Computed values

[HSE06 at r²SCAN's lattice] θ-aluminium oxide, nitrogen-on-oxygen substitution paired with a silicon-on-aluminum substitution, charge 0, at a 4-fold site of O, Cs symmetry, local vibrational mode: the only one, shared by the defect's N and Si (remark: its lab check passed, but had no case like this): harmonic vibrational wavenumber = 1031 cm^-1
[DFT-r2SCAN] iridium monosilicide (Pnma, orthorhombic), MnP-type phase, cell edges b < a < c, stretched along [001] with zero transverse and shear stresses: tensile modulus at low strain = 202 GPa
[LAK on r²SCAN geometries] Sn-substituted InSb (F-43m, 6.25% Sn occupancy on the In site, 9.0×10²⁰ cm⁻³), periodic doping, neutral charge state, lattice vectors held at pristine r2SCAN+rVV10 values, SOC off (remark: not checked against measurements): Fermi energy measured from the bottom of the conduction band for rigid filling of the undoped host bands with as many electrons = 0.999 eV, N(EF) of the undoped host with rigid bands filled to the same electron concentration = 4.1e+21 per eV per cm³
[r²SCAN-D4//ωB97X-D3(BJ)] reactant adduct in the vapor-phase protolysis step Sc(CH3O)2Cl + CH3OH → Sc(CH3O)3 + HCl, multiplicity: singlet (remark: not checked against measurements): enthalpy relative to the separated reactants at 298 K = -107.2 kJ/mol
[rev-vdW-DF2] β-Si3N4(0001) with NH2 and NH coverages of 6.0 and 6.0 nm⁻², band of the bend of CH bonded to two C and Hf (mixed with the C-C stretch of CH bonded to two C and Hf; C-C stretch of CH3 bonded to C; the highest in wavenumber of 5 such; one mode per cell) at the reacting site after the step N-H* + Hf(MeCp)2Me(OMe) → N-Hf(MeCp)2(OMe)* + CH4, computational cell 1.5 nm² in area (remark: such values missed their lab check in r2SCAN+rVV10; the product may have lower forms): ω_harm = 1497 cm^-1
[r²SCAN+rVV10] hydrogenated amorphous silicon-carbon alloy (a-SiC:H) with 42 at.% H (model composition Si40C44H60), reaction Si-C + H2S → Si-SH + H-C of one molecule with one Si-C bond, at one 1.9 Å bond picked for a low transition state, with the attacked Si bonded to 4 C, and the leaving C to 4 Si at angles of 86°, 121° and 122° to the bond, with the molecule beside it, before it reacts (remark: the glass is a bond-switching model): r(Si_attacked–C_leaving) = 1.90 Å, separation between the Si under attack and the incoming molecule's S = 3.19 Å, distance between the S of the molecule and the transferred H = 1.34 Å, distance d(C–H) between the leaving and transferred atoms = 4.40 Å
[LAK on r²SCAN geometries] amorphous In-Ga-Zn oxide (In:Ga:Zn = 3:2:1), O atom (neighbours Ga at 1.85 Å (which has 3 O), In at 2.04 Å (6 O), In at 2.28 Å (6 O); 3.04 Å from the defect) at an O vacancy holding one H (charge 0; as H on metal; the missing O was bonded to 2 In, 1 Ga and 1 Zn; nearest metals Zn at 1.9 Å, Ga at 2.0 Å, In at 2.5 Å, In at 3.0 Å and In at 3.6 Å) (remark: not checked against measurements; a learned potential made the glass; it may ionize in a larger cell; this form is never the stable one in HSE06): ¹⁷O isotropic hfcc = -70.6 MHz, smallest-magnitude principal value of the ¹⁷O hyperfine tensor = -62.1 MHz, principal ¹⁷O hyperfine coupling constant of intermediate magnitude = -63.1 MHz, ¹⁷O HFC tensor principal value of greatest magnitude = -86.5 MHz
[DFT-r2SCAN] an extra In atom in amorphous SiOₓ with x = 1.75, charge +1, mean over cells (remark: the glass is a bond-switching model): M_tot (initial state of migration) = 0.0 μ_B, distance from In to its nearest atom at the start of migration = 2.81 Å, strain energy of the glass in the initial state of migration = 0.23 eV
[HISS + one-dimensional multiphonon theory with HSE06 coupling] zinc-blende GaAs (F-43m), Sn on Ga's site next to a vacancy of Ga, net spin 1 μB at charge -1 and 0 μB at charge -2 (remark: from an extrapolated curve; other routes probably dominate; such values missed their lab check badly, and real capture can be far faster): direct NMP electron capture cross section, 300 K, charge state -1 = 2.7e-21 cm²
[BEEF-vdW on rev-vdW-DF2 geometries] unfunctionalized NiAl(110), ordered monolayer of the thiol C11H24OS (R-SH → RS* + ½ H2, R = 11-hydroxyundecyl), molecular coverage 4.33 nm⁻², 1 per periodic cell (remark: not checked against measurements): ΔE_rxn per molecule (vs uncoated surface + gas, negative if favourable) = -1.48 eV, bare-surface work function Φ0 = 4.93 eV
[r²SCAN+rVV10] non-crystalline SiO2 carrying 4.1 fluorine atoms per nm² of surface, C atom (bonded to 2 H, N and C) of intact adsorbed BuNH2, adsorbate coverage of 0.69 per nm² (remark: one small patch, and a learned potential made the glass; the surface is metastable, as it has a lower form): length of the C–H bond = 1.09 Å, length of the C–N bond = 1.50 Å, d_C-C = 1.52 Å, height h above the top non-H atom of the adsorbate-free slab = -0.7 Å
[transition-state theory on PBEsol with r²SCAN+rVV10's prefactor] a single Bi adatom on Pt(111) (remark: the same calculation in r2SCAN+rVV10 missed its lab check on barriers): single-path hopping rate in the most favorable direction at 25 °C = 3.8e+08 s⁻¹, single-path hopping rate in the most favorable direction at 100 °C = 2.1e+09 s⁻¹, single-path hopping rate in the most favorable direction at 250 °C = 1.4e+10 s⁻¹, single-path hopping rate in the most favorable direction at 400 °C = 4.1e+10 s⁻¹
[PBEsol (partly with r²SCAN force constants) + T-matrix and Boltzmann transport] IGZO (R3m, rhombohedral), lead-on-zinc substitution, ordered host, 1×10²⁰ defects per cm³ in charge state +2, excluding free-carrier scattering (remark: the same calculation in r2SCAN missed its lab check on dopants that give free carriers; the defect's scattering is probably a little low; the real, disordered material conducts heat much less well): average rate of phonon scattering by defects at 0.5 THz = 0.057 ns⁻¹, average rate of phonon scattering by defects at 1 THz = 1.4 ns⁻¹, average rate of phonon scattering by defects at 1.5 THz = 21 ns⁻¹, average rate of phonon scattering by defects at 2 THz = 150 ns⁻¹, average rate of phonon scattering by defects at 3 THz = 69 ns⁻¹, average rate of phonon scattering by defects at 4 THz = 62 ns⁻¹
[DFT-r2SCAN] In-Ga-Zn oxide (amorphous, 2:3:1 metal atomic ratio), O atom (bonded to 3 In and 1 Zn; 2.97 Å from the defect) at an O vacancy (charge 0; the missing O was bonded to 1 In and 2 Ga; nearest metals Ga at 1.7 Å, Ga at 1.8 Å, In at 2.6 Å, In at 3.2 Å and Zn at 3.5 Å) (remark: not checked against measurements; a learned potential made the glass; with the core hole its sign may differ): O 1s binding energy shift without final-state effects, relative to the O average in the defect-free film = 0.03 eV, O 1s BE shift (initial state only, same atom, defective minus pristine) = 0.17 eV
[DD-r²SCAN] bixbyite indium sesquioxide (Ia-3, cubic), tellurium-on-oxygen substitution, spin state with total moment 1 μB for defect charge +5 and 0 μB for defect charge +4 (remark: one charge is never the lowest (negative U); it has rearranged away from the named sites; an unsure charge correction; the host also self-traps holes; such barriers missed their lab check, and real ones can be far lower): hole capture barrier Eb (classical, CCD, initial charge state q = +4) = 0.00 eV, Marcus barrier for hole capture in charge state +4 = 0.00 eV
[HSE06 ΔSCF on r²SCAN+rVV10 geometries] bare GaN(10-10), Cl atom (bonded to Ta, and to Ga of the surface; one of 4 alike) of intact adsorbed TaCl5, coverage 1.01 per nm² (remark: its lab check passed, but had no case like this; partly dissociated, with a bond stretched by over 18%): Cl 2p3/2 core-level binding energy (CLBE, from the surface's pre-adsorption vacuum level, aligned to one measured peak) = 204.04 eV